Simulation summary

We ran GGA-PBEsol on a neutral Y vacancy (VY) in Y4FeGa12 (space group Im-3m) (calculated in a cell of 34 atoms) (remark: doubtful) and found that its near-Fermi-level density of states (DOS, window half-width ≈ 0.4 eV) is 0.435 states/eV per atom and its total magnetic moment per cell is 2.703 μB.
When Sc substituting for Ta in TaCo2Al (space group Fm-3m) (1 in 8) is calculated with r²SCAN, the near-Fermi-level density of states (DOS, window half-width ≈ 0.4 eV) is 0.274 states/eV per atom, the spin polarisation in the vicinity of the Fermi level is 93.51 %, the total magnetic moment per cell is 14 μB and the largest single-site spin moment (m_max) is 1.113 μB.